| Crystal | Space group | Theory | Remark | Mixing enthalpy with respect to F-43m YNiBi and F-43m ScNiBi [meV per atom] |
|---|---|---|---|---|
| YScNi2Bi2 | P-4m2 | rSCAN | doubtful: it includes the strain energy of another functional's geometry | 14.45 |